Simulation summary

crystal, symmetry, functional, result
Cu2Zn3, #74, DFT (r2SCAN), energy width ΔE of the hyperbolic window 0.00 eV; mean imaginary dielectric constant ε₂ due to interband transitions at wavelengths of 800 to 2500 nm 42
Ba6GaGe2, #71, DFT (r2SCAN), electron count per formula unit in the interstitial region 0.34
InSb3, #63, r2SCAN+rVV10, volume 29.2 Å³/atom
Ba3NpZr2O9, #164, r2SCAN+U, highest spin moment in any atom-centred sphere 2.57 μB